Calculations on a substitutional cobalt impurity at the carbon site (Co_C) in 4H-SiC [P63mc] (4H, C k site, +1 charge state, off-center Co, resembling a vacancy–interstitial pair, free-carrier scattering neglected, defect concentration 1×10²⁰ cm⁻³) with r2SCAN + T-matrix and Boltzmann transport (remark: this method missed its lab check on dopants that give free carriers; the defect's scattering is probably a little low) yield a mean phonon-defect scattering rate (2 THz) of 1.7 ns⁻¹, a mean phonon-defect scattering rate (3 THz) of 170 ns⁻¹, a mean phonon-defect scattering rate (4 THz) of 42 ns⁻¹, a mean phonon-defect scattering rate (6 THz) of 260 ns⁻¹, a mean phonon-defect scattering rate (8 THz) of 160 ns⁻¹ and a mean phonon-defect scattering rate (12 THz) of 150 ns⁻¹.